[r2SCAN+rVV10] clean mixed-dimer GaP(001)-2×4, reaction H2S(g) → SH* + H* (dissociative adsorption; SH goes to the Ga atom and H to the P atom) at the two atoms of one dimer (bare Ga and bare P), 2.36 nm² cell (remark: charges from the smooth valence density): total Bader charge of the atoms that came from the gas (at the transition state) = -0.15 e, total Bader charge of the atoms that came from the gas (with the products adsorbed) = -0.90 e
[r2SCAN+rVV10] α-cristobalite SiO2(101) with 4.9 Cl per nm², etch step (*O)2SiCl2 + Cl2(g) → (*O)SiCl3 + *OCl (Cl2 breaking the Si-O back bond; once the site has reacted with 1 HCl), 1.63 nm² cell (remark: charges from the smooth valence density): total Bader charge of the atoms that came from the gas (with the products adsorbed) = -0.51 e
[r2SCAN+rVV10] bare GaN(10-10), etch step PF3(g) → F (on 1 Ga) + PF2 (on 1 Ga and 1 N), with the surface's Ga-N formed, and Ga-N parted (PF3 breaking its P-F bond), 0.99 nm² cell (remark: charges from the smooth valence density): total Bader charge of the atoms that came from the gas (with the products adsorbed) = 0.16 e